Simulation summary

r2SCAN+rVV10 gives Al2NiCo5Nb4 [No. 38] a heat of formation of -0.2 eV per atom.